First-principles data

Compound, Symmetry, System, Method, Remark, Result
monoclinic HfO2, P21/c, "P on O's site, charge +1, on the O site with 3 Hf at 2.04 to 2.14 Å", r2SCAN, such values missed their lab check, initial-state ΔBE(O 1s) vs. defect-free crystal (single atom at r = 4.2 Å from defect center) 0.48 eV; initial-state ΔBE(O 1s) vs. defect-free crystal (single atom at r = 4.5 Å from defect center) 0.41 eV
sapphire (Al2O3), -, "Ga_Al-H_i, net charge +1 e", r2SCAN, such values missed their lab check, "initial-state ΔBE(O 1s) vs. defect-free crystal (single atom at r = 3.2 Å from defect center) 0.68 eV; initial-state O 1s core-level binding-energy shift relative to the perfect crystal (single atom 3.4 Å from the defect center, lower value of the 2 inequivalent sites at that distance) 0.35 eV; initial-state O 1s core-level shift (CLS, binding-energy scale) from pristine bulk for one atom in the shell 3.4 Å from the defect center, higher in value of the shell's 2 site classes 0.44 eV"
quartz (SiO2), P3221, "P_Si-O_i, net charge -1 e", r2SCAN, such values missed their lab check, "initial-state ΔBE(O 1s) vs. defect-free crystal (single atom at r = 0.8 Å from defect center) -1.78 eV; initial-state O 1s core-level binding-energy shift relative to the perfect crystal (single atom 1.8 Å from the defect center, lower value of the 2 inequivalent sites at that distance) -1.89 eV; initial-state O 1s core-level shift (CLS, binding-energy scale) from pristine bulk for one atom in the shell 1.8 Å from the defect center, higher in value of the shell's 2 site classes -1.46 eV; initial-state ΔBE(O 1s) vs. defect-free crystal (single atom at r = 2.1 Å from defect center) -0.51 eV; initial-state ΔBE(O 1s) vs. defect-free crystal (single atom at r = 2.2 Å from defect center) -0.65 eV; initial-state ΔBE(O 1s) vs. defect-free crystal (single atom at r = 2.9 Å from defect center) -1.54 eV"
monoclinic InGaZnO4, P2/m, "F_i-F_i, q = -2 defect on the O lattice site having 2 Ga at d = 1.90 Å and 2 Zn at d = 1.99–2.34 Å, Ga/Zn row-ordered model", r2SCAN, such values missed their lab check, "initial-state ΔBE(O 1s) vs. defect-free crystal (single atom at r = 1.5 Å from defect center) -2.10 eV; initial-state ΔBE(O 1s) vs. defect-free crystal (single atom at r = 2.9 Å from defect center) -0.66 eV; initial-state ΔBE(O 1s) vs. defect-free crystal (single atom at r = 3.1 Å from defect center) -1.17 eV; initial-state O 1s core-level binding-energy shift relative to the perfect crystal (single atom 3.3 Å from the defect center, lower value of the 2 inequivalent sites at that distance) -1.22 eV; initial-state O 1s core-level shift (CLS, binding-energy scale) from pristine bulk for one atom in the shell 3.3 Å from the defect center, higher in value of the shell's 2 site classes -0.65 eV; initial-state ΔBE(O 1s) vs. defect-free crystal (single atom at r = 3.4 Å from defect center) -0.80 eV"